Formula & Space group & Functional & Result \\
\hline
CuMg$_2$InS$_4$ & I$\bar{4}$2m & r2SCAN & Cu-projected mean phonon frequency 103 cm-1; Mg-projected mean phonon frequency 262 cm-1; In-projected mean phonon frequency 125 cm-1; S-projected mean phonon frequency 252 cm-1 \\
Ba$_2$SnS$_3$F$_2$ & Pnma & r2SCAN & Ba-projected mean phonon frequency 97 cm-1; Sn-projected mean phonon frequency 145 cm-1; S-projected mean phonon frequency 219 cm-1; F-projected mean phonon frequency 217 cm-1 \\
Bi2MnRuO8 & Cmmm & r2SCAN+U & Bi-projected mean phonon frequency 133 cm-1; Mn-projected mean phonon frequency 233 cm-1; Ru-projected mean phonon frequency 235 cm-1; O-projected mean phonon frequency 376 cm-1 \\
La$_2$Zr$_2$O$_7$ & Fd$\bar{3}$m & r2SCAN & La-projected mean phonon frequency 126 cm-1; Zr-projected mean phonon frequency 218 cm-1; O-projected mean phonon frequency 389 cm-1 \\
defect chalcopyrite MgGa$_2$Se$_4$ & - & r2SCAN+rVV10 & Mg-projected mean phonon frequency 248 cm-1; Ga-projected mean phonon frequency 178 cm-1; Se-projected mean phonon frequency 149 cm-1 \\
Ti$_2$GeSi$_3$ & C222$_1$ & r2SCAN & Ti-projected mean phonon frequency 270 cm-1; Ge-projected mean phonon frequency 173 cm-1; Si-projected mean phonon frequency 272 cm-1 \\
NbCl$_4$ & C2/m & r2SCAN+rVV10 & Nb-projected mean phonon frequency 198 cm-1; Cl-projected mean phonon frequency 199 cm-1 \\
Ca$_3$Ge$_3$Mo$_2$O$_{12}$ & Ia$\bar{3}$d & r2SCAN+U & Ca-projected mean phonon frequency 212 cm-1; Ge-projected mean phonon frequency 300 cm-1; Mo-projected mean phonon frequency 233 cm-1; O-projected mean phonon frequency 459 cm-1 \\
Cd2Sn2As3P & C2 & r2SCAN+rVV10 & first moment of the normalized phonon density of states 157 cm-1; T$_D$ derived from the average phonon frequency 301 K; widest phononic band gap 47 cm-1; ZPE 29.2 meV atom⁻¹; c$_V$(298 K) 0.262 J/(g K) \\
Ba$_7$CaIr$_2$O$_{12}$ & R32 & r2SCAN & Ba-projected mean phonon frequency 105 cm-1; Ca-projected mean phonon frequency 232 cm-1; Ir-projected mean phonon frequency 174 cm-1; O-projected mean phonon frequency 346 cm-1 \\
Ag$_2$ScAlO$_4$ & P$\bar{3}$m1 & r2SCAN & Ag-projected mean phonon frequency 121 cm-1; Sc-projected mean phonon frequency 310 cm-1; Al-projected mean phonon frequency 355 cm-1; O-projected mean phonon frequency 458 cm-1 \\
Al2TeO6 & P42/mnm & r2SCAN & Al-projected mean phonon frequency 417 cm-1; Te-projected mean phonon frequency 275 cm-1; O-projected mean phonon frequency 529 cm-1 \\
Sr$_3$YFeO$_6$ & R$\bar{3}$c & r2SCAN+U & Sr-projected mean phonon frequency 143 cm-1; Y-projected mean phonon frequency 207 cm-1; Fe-projected mean phonon frequency 247 cm-1; O-projected mean phonon frequency 360 cm-1 \\
Mg$_2$In & P$\bar{6}$2m & r2SCAN & Mg-projected mean phonon frequency 177 cm-1; In-projected mean phonon frequency 87 cm-1 \\
Cr$_3$AlC$_2$ & P6$_3$/mmc & r2SCAN & Cr-projected mean phonon frequency 251 cm-1; Al-projected mean phonon frequency 243 cm-1; C-projected mean phonon frequency 589 cm-1 \\
MnGeO & Imm2 & r2SCAN & Mn-projected mean phonon frequency 178 cm-1; Ge-projected mean phonon frequency 124 cm-1; O-projected mean phonon frequency 328 cm-1 \\
BaSrMo$_2$O$_8$ & I$\bar{4}$m2 & r2SCAN & Ba-projected mean phonon frequency 114 cm-1; Sr-projected mean phonon frequency 118 cm-1; Mo-projected mean phonon frequency 293 cm-1; O-projected mean phonon frequency 412 cm-1 \\
K$_2$AlF$_5$·H$_2$O & Cmcm & r2SCAN & K-projected mean phonon frequency 124 cm-1; Al-projected mean phonon frequency 460 cm-1; O-projected mean phonon frequency 346 cm-1; H-projected mean phonon frequency 1718 cm-1; F-projected mean phonon frequency 298 cm-1 \\
Li2ZnCl4 & Pnma & r2SCAN & Li-projected mean phonon frequency 222 cm-1; Zn-projected mean phonon frequency 151 cm-1; Cl-projected mean phonon frequency 164 cm-1 \\
SrRu2P2 & I4/mmm & r2SCAN & Sr-projected mean phonon frequency 103 cm-1; Ru-projected mean phonon frequency 196 cm-1; P-projected mean phonon frequency 326 cm-1 \\
Cu$_3$GeO$_4$ & Pmn2$_1$ & r2SCAN & first moment of the normalized phonon density of states 300 cm-1; T$_D$ derived from the average phonon frequency 575 K; widest phononic band gap 132 cm-1; ZPE 55.8 meV atom⁻¹; c$_V$(298 K) 0.495 J/(g K) \\
Ga$_4$SnSb$_2$Te & I$\bar{4}$2m & r2SCAN+rVV10 & Ga-projected mean phonon frequency 158 cm-1; Sn-projected mean phonon frequency 130 cm-1; Sb-projected mean phonon frequency 128 cm-1; Te-projected mean phonon frequency 110 cm-1 \\
FrRb$_2$Au$_3$Sb$_2$ & R$\bar{3}$m & r2SCAN+rVV10 & Fr-projected mean phonon frequency 38 cm-1; Rb-projected mean phonon frequency 74 cm-1; Au-projected mean phonon frequency 59 cm-1; Sb-projected mean phonon frequency 118 cm-1 \\
V$_3$GeC & Cmcm & r2SCAN & V-projected mean phonon frequency 252 cm-1; Ge-projected mean phonon frequency 210 cm-1; C-projected mean phonon frequency 619 cm-1 \\